Calculated properties

Calculations on the Pt_Si-Te_Si complex in diamond cubic silicon (Fd3̄m) (total spin moment of 1 μB in the +1 charge state and 0 μB in the 0 charge state) with DD-r2SCAN (remark: the spin is unsure; from an extrapolated curve; such barriers missed their lab check, and real ones can be far lower) yield a classical hole capture barrier at charge 0 from the configuration coordinate diagram of 0.36 eV. Calculations on solid Lu(C10H10F7O2)3(bipy) (C10H10F7O2 has SMILES CC(C)(C)C(=O)C=C([O-])C(F)(F)C(F)(F)C(F)(F)F) (molecular solid, space group: P21/c, formula units per primitive cell: 4, packing: hypothetical, from the Dy analog) with rev-vdW-DF2 yield a density ρ of 1.773 g/cm3 and a length of the crystallographic unique axis of 20.298 Å. Calculations on a surface C atom (bonded to H and 3 Si; level with the adsorbate-free surface's top heavy atom) beside reacted H2O (split into OH (on Si) and H (on C)) on clean 4H-SiC(112̄0) surface (adsorbed at a surface density of 0.93 × 10¹⁴ per cm²) with HSE06 ΔSCF on r2SCAN+rVV10 geometries (remark: other products may be lower) yield a C 1s core ionization energy (relative to the vacuum level of the surface with no adsorbate, calibrated using one experimental peak) of 288.85 eV and a ΔE_B(C 1s) relative to the substrate line of 0.96 eV. With r²SCAN, we obtain for an O atom (bonded to 3 In and 1 Ga; 3.11 Å from the defect) at interstitial H (charge +1; as a hydroxyl; nearest metals In at 2.5 Å, In at 2.5 Å, Ga at 2.5 Å, Ga at 2.5 Å and In at 2.9 Å) in amorphous In-Ga-Zn oxide (In:Ga:Zn = 2:1:1) (remark: such values missed their lab check; a learned potential made the glass) a ¹⁷O quadrupolar coupling constant C_Q of -2.61 MHz and an EFG asymmetry parameter η of 0.43. With HSE06-D3(BJ)//r2SCAN+rVV10, we obtain for the etch step *SnCl2 + HCl(g) → *SnCl2-Cl + H (on 1 O) (HCl splitting its H-Cl bond; once the site has reacted with 2 HCl) on bare rutile SnO2(110) (1.29 nm² cell) (remark: not checked against measurements; a surface atom is also pulled from its site; other bonds change too; sensitive to the slab's thickness; the product isn't quite the equation's) a ΔE (separated reactants → product) of -2.20 eV. Calculations on the aqueous oxidation of the Si-H bond of Si(SiH3)(SnH3)(OH)-H (a cluster model of SiGeSn) by peracetic acid (3 further explicit waters, etchant at 1 mol/L, multistep oxidation) with ωB97M-V/SMD//B3LYP-D4 (remark: this method missed its lab check) yield a Δ‡G at 25 °C (greatest increase from the reactants or any preceding local minimum) of 99.8 kJ/mol, a log10 of the reaction rate per bond in 1/s from the Eyring equation at 25 °C with 1 M etchant of -4.7 and a dilute-limit log k at 25 °C (k = second-order Eyring rate constant per bond in M⁻¹ s⁻¹) of -4.7. With r2SCAN+rVV10//rev-vdW-DF2, we obtain for the reaction Cu(CH3CH(CH2)CH3)* → Cu(CH3C(CH2)CH3)* + H* on Al/Cu-terminated θ-CuAl2(101) (remark: this method puts whole depositions too far uphill; a bond is so stretched that an adsorbate may be little more than its pieces) a ΔE_rxn (species adsorbed separately) of 0.11 eV. Calculations on a regular O atom near the interface of Al2O3 on cation-terminated In0.5Ga0.5As(001) (0.5 Å into the amorphous Al2O3 from interface 1, the upper cation-terminated (001) face of In0.5Ga0.5As against Al2O3, total charge +1, reaction: H in a bond of the channel → H on the interface's O) with r2SCAN + transition-state theory with a kT/h prefactor (remark: one path at one site in one model; the bonds that change differ from those named; the products have a lower arrangement; not checked against measurements) yield a zero-point-corrected log10 of the reverse reaction rate in s⁻¹ at 125 °C of 10.0 and a zero-point-corrected log10 of the reverse reaction rate in s⁻¹ at 400 °C of 11.4. With HSE06-D3(BJ)//r2SCAN+rVV10, we obtain for the etch step (*Ge)(*GeH)2Ge• + Br2(g) → (*Ge)(*GeH)2GeBr + Br(g) (the dangling bond taking Br from Br2) on H-Ge(110) surface with each top Ge atom singly terminated (1.36 nm² slab model) (remark: not checked against measurements; without the halogen atom's spin-orbit coupling) an adsorption energy E_ads before reaction (negative = exothermic) of -0.49 eV and an overall reaction energy (isolated reactants to isolated products) of -1.20 eV. With r²SCAN, we obtain for an O atom (bonded to 3 In; 2.99 Å from the defect) at an O vacancy (charge 0; the missing O was bonded to 2 In and 1 Ga; nearest metals In at 1.6 Å, Ga at 1.6 Å, In at 2.3 Å, In at 3.2 Å and Ga at 3.5 Å) in amorphous In-Ga oxide (In:Ga = 3:1) (remark: not checked against measurements; a learned potential made the glass; with the core hole its sign may differ) an O 1s binding energy shift without final-state effects, relative to the O average in the defect-free film of -0.04 eV and an O 1s binding energy shift in the initial-state approximation, relative to the same atom without the defect of 0.23 eV. With optB88-vdW//rev-vdW-DF2, we obtain for Sc(N(CH3)2)3 adsorbed on Al/Sc-terminated Al3Sc(111) precovered with 6.9 CH3 per nm² (lateral cell area: 2.03 nm²) (remark: the same calculation in rev-vdW-DF2 missed its lab check on clean surfaces; it binds differently on the clean surface) a change in adsorption energy relative to the clean surface (positive = weaker binding) of 1.44 eV. With HSE06 on r2SCAN+rVV10 geometries, we obtain for HfO₂ (polar orthorhombic, No. 29) doped with La and Ta on 6.25% and 6.25% of the cation sites respectively ((001) film, equibiaxial strain -2%, one SQS realization (Hf₂₈La₂Ta₂O₆₄), lowest unconstrained path found for polarization switching in 32 f.u.) a calculated electronic band gap (at the transition state) of 5.27 eV.